Simulation summary

Task: estimate the ωB97X-D3(BJ) result for gaseous i-C3F7OCH3⁺ (doublet, cation of: heptafluoroisopropyl methyl ether).
Answer: Hirshfeld ρ_s(CH3 group) 0.11, spin population (Hirshfeld) of the oxygen atom 0.43, lowest Hirshfeld spin population on one C atom that bears no H 0.08, highest Hirshfeld spin population on one C atom that bears no H 0.09, minimum F atomic spin population (Hirshfeld) 0.02 and highest fluorine atomic spin population (Hirshfeld) 0.03

Task: estimate the ωB97X-D3(BJ) result for gaseous EtCpH⁺ (doublet, cation of: 1-ethylcyclopentadiene).
Answer: Hirshfeld ρ_s(CH3 group) 0.01, lowest CH2 group spin population (Hirshfeld) 0.04, max Hirshfeld ρ_spin on one CH2 group 0.08, Hirshfeld spin population on the C atom not bonded to H 0.28, lowest CH group spin population (Hirshfeld) 0.06 and max Hirshfeld ρ_spin on one CH group 0.39